First-principles data

formula, symmetry, case, method, ionization potential (IP) [eV]
Fr5Br2I3(110) slab, C2/m, film thickness 10.1 Å, PBEsol, 5.1